Calculations on GeO3Zn (space group #2) with HISS yield a computed band gap Eg of 5.26 eV.
Calculations on Al4BaS4Se4Sr (space group #21) with GGA-PBEsol (remark: doubtful) yield an electron band mass of 0.41 m_0.
Calculations on AgTlGeBr6 (space group P312) with r2SCAN meta-GGA yield a hole effective mass mh* harmonically averaged over directions of 1.000 m_0.
Calculations on CaMnO6SeSr (space group #82) with vdW-DF2 (remark: not the ground state) yield a total magnetic moment per atom of 0.30 μ_B/atom.